r2SCAN run on Co on the Si site at the (112)[11̄0] symmetric tilt grain boundary in C11b MoSi₂, site of lowest segregation energy, one solute atom per 0.82 nm² finished: solute-to-nearest-Si distance for the Co solute = 2.20 Å, solute-to-nearest-Mo distance for the Co solute = 2.54 Å, Co solute charge from Bader analysis = -0.45 e, m_Hirshfeld of the Co solute = 1.30 Bohr magnetons, Voronoi atomic volume of segregated Co = 13.9 Å^3